Computed values

| compound | theory | remark | result |
|---|---|---|---|
| Cl adsorbed on free-standing single-layer 2H-MoTe₂ | hybrid DFT (HSE06) | such sites, shapes and spins missed their lab check | elevation of the chlorine atom above the sheet's outer plane of atoms with charge 0 2.40 Å; QB(Cl) at q = 0 -0.52 e; overall spin moment when the charge is -1 0.0 μB; d(Cl–Te) to the nearest neighbour at q = -1 3.18 Å; elevation of the chlorine atom above the sheet's outer plane of atoms with charge -1 2.45 Å; QB(Cl) at q = -1 -0.75 e |
| freestanding 1T-HfSe₂ monolayer with one Cl adatom | hybrid DFT (HSE06) | such sites, shapes and spins missed their lab check | elevation of the chlorine atom above the sheet's outer plane of atoms with charge -1 1.74 Å; QB(Cl) at q = -1 -0.64 e |